We ran r2SCAN+D3(BJ) on 1T-TaTe2 in P-3m1, no. 164 (remark: without LO-TO splitting) and found that its highest-frequency Γ mode without LO–TO splitting is 220 cm^-1.

When ordered Zn2SnTe0.5Se2.5 in C2/m, no. 12 is calculated with MACE-MPA-0 (machine-learned potential) (remark: without LO-TO splitting), the highest-frequency Γ mode without LO–TO splitting is 158 cm^-1.